Computed values

DFT-r2SCAN run on amorphous InGaZnO4 of low density (5.53 g/cm³), O atom (bonded to 4 In; 3.43 Å from the defect) at interstitial H (charge +1; as a hydroxyl; nearest metals Zn at 2.5 Å, In at 2.6 Å, In at 2.6 Å, In at 2.7 Å and Ga at 2.9 Å) (remark: such values missed their lab check; a learned potential made the glass) finished: quadrupole coupling C_Q of ¹⁷O = 3.40 MHz, field-gradient asymmetry η = 0.68